- orthorhombic MgCd₂SSe₂ (space group No. 36): SOGGA11 calculated VBM–CBM gap 2.24 eV
- orthorhombic Cu₃TaS₂Te₂ (space group No. 35), +3% strain along [010], no Poisson relaxation: HISS+SOC calculated minimum direct band gap 2.763 eV
- triclinic ZrTi₄Mn (space group No. 2): PBEsol electronic density of states near the Fermi level (within about 0.4 eV) 1.030 states/eV per atom
- trigonal Ga₃AlNAs₃ (space group No. 156): SevenNet-l3i5 (machine-learned potential) formation energy -0.19 eV/atom
- monoclinic MgSnO₃ (space group No. 11), under uniaxial strain of -2.4% in the [010] direction: PBEsol frequency of the lowest Γ-point optical mode (negative values denote imaginary frequencies) 90.73 cm-1
- cubic In₇AlSb₈ (space group No. 216): r2SCAN frequency of the lowest Γ-point optical mode (negative values denote imaginary frequencies) 34.18 cm-1, average κ_L at 300 K 11.57 W/m·K, orientation-averaged phonon thermal conductivity at 300 K for isotopically pure material 11.64 W/m·K
- rhombohedral Sr₄TeSe₃ (space group No. 166), at the lattice parameters of Ba₄TeSe₃: PBEsol static dielectric constant ε_0 17.9
- hexagonal ZrNbSiC (space group No. 186): PBEsol formation energy -0.75 eV/atom
- monoclinic In₃AlS₆ (space group No. 8), sheared by +3.6% between the [100] and [010] axes: TASK (remark: doubtful: the cells may differ in a second way, such as a distortion that only some of them made, so their differences needn't come from the stated change) calculated VBM–CBM gap 1.38 eV
- InAsO3 (space group R3m): RS-DDH calculated minimum direct band gap 6.019 eV
- tetragonal Ga₂SbAs (space group No. 122): HSE06 mean atomic volume 25.8 Å^3/atom
- WNi3 (space group Pm-3n): PBEsol bulk modulus 271 GPa
- L12 Pd₃Sn (space group No. 221), (111) in-plane biaxial strain of -1.5%: PBEsol energy relative to the unstrained structure 7.205 meV/atom, half-trace of the in-plane stress tensor (compression negative) -5.130 GPa
- tetragonal TiCo₃Zn₂ (space group No. 123): HSEsol frequency of the lowest Γ-point optical mode (negative values denote imaginary frequencies) 145.8 cm-1
- orthorhombic IrGaO₄ (space group No. 65): r2SCAN mean atomic volume 10.4 Å^3/atom
- rhombohedral FeAuF₆ (space group No. 148), +1.6% biaxial (101̄0) strain at constant perpendicular cell length: r2SCAN frequency of the lowest Γ-point optical mode (negative values denote imaginary frequencies) 102.0 cm-1
- rhombohedral RbMgAs₃O₆ (space group No. 146): MACE-MPA-0 (machine-learned potential) mean atomic volume 20.4 Å^3/atom
- tetragonal Nb₅In (space group No. 123), (001) in-plane biaxial strain of +3.6%: TM mean atomic volume 19.1 Å^3/atom
- tetragonal CaSiO₂S (space group No. 99): LAK formation energy -2.41 eV/atom
- calcite-type CdCO₃, pressurized to 1.5 GPa: PBEsol calculated minimum direct band gap 3.752 eV
- Ga7AlN5As3 (space group P3m1): PBEsol elastic-constant Debye temperature T_D 402.5 K
- tetragonal Ti₃Mo₂Al (space group No. 123): PBEsol frequency of the lowest Γ-point optical mode (negative values denote imaginary frequencies) 100.7 cm-1, ab-plane electron-phonon resistivity at 300 K 21.50 μΩ·cm, c-axis electron-phonon resistivity at 300 K 88.12 μΩ·cm, λ_e-ph 0.802, mean free path of electrons at 300 K 3.188 nm
- SrHgF4 (space group P4/mmm), 1 + 1 superlattice: r2SCAN (remark: doubtful) hole effective mass (harmonic mean over directions) 2.276 m_0
- AuAlS2 (space group C2): PBEsol elastic-constant Debye temperature T_D 209.9 K, hole effective mass (harmonic mean over directions) 0.394 m_0
- Cs2NbOF5 (space group I4mm): r2SCAN density ρ 4.007 g/cc, mean nearest-neighbour (NN) spacing 2.200 Å, a-axis length 6.326 Å, unit-cell edge length c 9.729 Å, average Nb-site bond length (first coordination sphere) 1.757 Å
- rhombohedral GeSi₆C (space group No. 160), +2.4% strain along [11̄00], no Poisson relaxation: PET-OMat-S (machine-learned potential) frequency of the lowest Γ-point optical mode (negative values denote imaginary frequencies) 86.97 cm-1
- BaAl2TiO6 (space group R-3): r2SCAN (remark: doubtful) conduction-band effective mass 2.60 m_0
- tetragonal Ag₂MnPbTe₄ (space group No. 121): PBEsol+SOC net spin moment 0.50 μB/atom
- BiSbTi4O11 (space group Cm): HSE06 mean atomic volume 12.1 Å^3/atom
- Be2HgZnTe4 (space group Pmm2): HSE06 density ρ 6.133 g/cc, mean nearest-neighbour (NN) spacing 2.539 Å, a-axis length 4.203 Å, cell length b 8.418 Å, unit-cell edge length c 6.079 Å, mean distance between the beryllium site and the 4 closest atoms 2.485 Å
- NiF3 (space group Pm-3m): PBEsol+U net spin moment 0.25 μB/atom
- trigonal Sr₂CaTe₃ (space group No. 164): LDA formation energy -1.74 eV/atom